First-principles data

formula	case	functional	remark	log10 of the pre-exponential factor for the reaction from the adsorbed state in s⁻¹ at 250 °C	log10 of the forward rate constant from the adsorbed state (s⁻¹) at 250 °C
amorphous Si₃N₄ with 4.3×10¹⁴ cm⁻² NH₂ and 4.3×10¹⁴ cm⁻² NH	reaction N-H* + Ru(tmm)(CO)3 → N-Ru(CO)3(tmm·H)* (Ru(tmm)(CO)3 = tricarbonyl(trimethylenemethane)ruthenium) at a full inhibitor layer of hexafluoroacetylacetone (enol) (bound by Hhfac + NH2* → C5HO2F6* + NH3; 1.7 per nm²), in-plane cell area 1.16 nm², pressure of the gas 10 Pa	transition-state theory on r²SCAN+rVV10	not checked against measurements; from a constrained structure, not a true saddle; its edge-sharing tetrahedra may be unusually reactive; one patch of a glass that a learned potential made; the slab has a lower form; with estimated vibrations	13.2	-14.0
amorphous SiO2 with 4.1 OH per nm²	reaction O-[C4H12NSi]* + HfCp(NMe2)3 → O-Hf(C5H5)(NMe2)2* + [C4H12NSi]NMe2 (HfCp(NMe2)3 = (cyclopentadienyl)tris(dimethylamido)hafnium) at a full inhibitor layer of bis(dimethylamino)dimethylsilane (bound by SiMe2(NMe2)2 + H* → SiC4H12N* + C2H7N; 2.1 per nm²), less one molecule per cell,, 1.45 nm² cell, gas at 10 Pa	transition-state theory on r²SCAN+rVV10	not checked against measurements; one patch of a glass that a learned potential made; the reference layer relaxed to a lower form; the slab has a lower form; with estimated vibrations	12.3	-8.1
bare Ru(0001)	reaction [C2H3O2]* + Ru(chd)(CO)3 → [C2H3O2]Ru(chd)(CO)2* + CO (Ru(chd)(CO)3 = tricarbonyl(1,3-cyclohexadiene)ruthenium) at a full inhibitor layer of acetic acid (bound by AcOH → C2H3O2* + ½ H2; 7.6 per nm²), less one molecule per cell,, 1.57 nm² cell, gas at 10 Pa	transition-state theory on r²SCAN+rVV10	not checked against measurements; from a constrained structure, not a true saddle; with estimated vibrations	10.2	-11.5
clean W(110)	reaction Hf(NEtMe)4 → Hf(NEtMe)3* + NEtMe* (Hf(NEtMe)4 = tetrakis(ethylmethylamido)hafnium) at a full inhibitor layer of butanal (bound by butanal → C4H7O* + ½ H2; 4.0 per nm²), in-plane cell area 1.48 nm², pressure of the gas 10 Pa	transition-state theory on r²SCAN+rVV10	not checked against measurements; from a constrained structure, not a true saddle; the inhibitors move aside, over an unknown barrier; with estimated vibrations	9.6	-28.9